Computed values

Mg₃LuSc₂ (P3̄m1, No. 164) by LAK (remark: doubtful: it includes the strain energy of another functional's geometry) -> mixing energy relative to MgLu and MgSc in the Pm3̄m structure 6.650 meV atom⁻¹